1. a-InGaZnO4 model prepared by cooling at 270 K/ps, H atom (of a hydroxyl; nearest O at 0.972 and 2.20 Å; its O has Zn at 1.95 Å (which has 4 O), Zn at 2.11 Å (5 O), In at 2.35 Å (5 O)) at interstitial H (charge -1; as a hydroxyl; nearest metals Zn at 2.4 Å, Zn at 2.5 Å, In at 2.7 Å, In at 2.8 Å and Ga at 3.2 Å): HSE06 on r2SCAN geometries (remark: such values missed their lab check, which had only other elements; a learned potential made the glass; metals trap two of the electrons, and in HSE06 such forms are almost never as stable as charge +1) C_Q(²H) 0.282 MHz, asymmetry ηQ of the quadrupole coupling tensor 0.01
2. monoclinic (P21/c) Hf0.5Zr0.5O2 with Gd on 12.5% and Ge on 6.25% of cation sites and compensating vacancies on 3.12% of O sites, σ = 0, single SQS configuration, Hf13Zr13Gd4Ge2O62: LDA (remark: not checked against measurements) relative energy with respect to the ferroelectric Pca2_1 phase -14.3 meV per formula unit
3. a shorted capacitor of polar (Pca21) Hf0.5Zr0.5O2 (001) between NiO2-ended LaNiO3(001) electrodes, 8 cation planes thick, ordered alloy, cubic perovskite LaNiO3 strained to fit the film, abrupt single-domain model, polarization counted from cubic fluorite: RPBE on r2SCAN+rVV10 geometries (remark: the same calculation in HSE06 missed its lab check; the electrode is strained by up to 6.2%; an electrode reconstructed; a band edge is near the Fermi level in r2SCAN+rVV10, so carriers may spill into the film) electron Schottky barrier height with polarization pointing away from the interface 4.10 eV, Schottky barrier for electrons ΦBn (P toward the contact) 3.83 eV, hole Schottky barrier height with polarization pointing away from the interface 0.05 eV, p-type SBH (polarization into the interface) 0.32 eV
4. gaseous [CoBr2]2: PBE0-D3(BJ) (remark: a ground state's spin is unsure) shortest Co-Br distance, centre to ligand 2.239 angstrom, largest Co-Br separation between central Co and a ligand Br 2.413 angstrom, IAO atomic charge at the Co center 1.10 e, net Bader charge on the Co center 1.05 e, M–M distance, where M is the central atom 3.196 angstrom
5. Si at the Σ11 (113)[1-10] symmetric tilt grain boundary in fcc Al, one solute atom per 0.93 nm²: RPBE (remark: only its sign in r2SCAN was checked against measurements) Rice-Wang embrittlement energy per solute atom, signed negative for embrittlers and positive for cohesion enhancers, solute not redistributed after cleavage -0.21 eV
6. Si(100)-p(2×2) (clean, buckled dimers), B atom (in B2H6; bonded to 4 H) of reacted B2H6 (rearranged), adsorbed at an areal density of 0.85/nm²: PBEsol ΔSCF on r2SCAN+rVV10 geometries (remark: not checked against measurements; other products may be lower) B 1s core-level shift with respect to B bound to 4 H and another B in gaseous B2H6 -2.65 eV
7. atomic C adsorbed on Al/Ni-terminated NiAl(110) precovered with 4.3 CO per nm², in-plane cell area 0.94 nm²: rev-vdW-DF2 shortest C-Ni distance (adsorbate C, surface Ni) 1.82 angstrom, shortest C-Al distance (adsorbate C, surface Al) 2.02 angstrom
8. hexagonal lanthanum oxide, Cl at an interstitial site: HSE06 (remark: a lower state may be missing; r2SCAN misplaces the host's 4f levels; the host's gap may be too narrow; the guest may have taken a host atom's site; this method missed its lab check) double donor level (+1/+2) above Ev 0.50 eV, double donor level (+1/+2) below Ec 4.77 eV